Simulation summary

CdZn₃Se₂Te₂ [Cm], +3.6% biaxial strain in the (001) plane; DFT-HSE06; atomic volume 28.5 Å³ per atom
Hg₃Se₂Te [C2]; DFT-r2SCAN; hole eff. mass (directional harmonic avg.) 0.744 m0
Ta₂MoPd [P4/mmm]; BEEF-vdW; Debye temperature from elastic wave velocities 295.8 K
thortveitite-type dicalcium diarsenate; DFT-PBEsol; calculated band gap 3.64 eV
Mg2SiO4 [P-3m1], +1% biaxial strain in the (0001) plane; DFT-PBEsol; strain energy 1.248 meV atom⁻¹; mean in-plane stress (negative in compression) 2.236 GPa
magnesium hexafluorostannate [Fm-3m]; DFT-PBEsol; E_form -2.92 eV/atom
WNbS₂TeSe [Pm]; vdW-DF-cx; calculated band gap 0.00 eV
ScAs₃Se₄Te₂ [Cm]; mTASK; m_e* 0.31 m0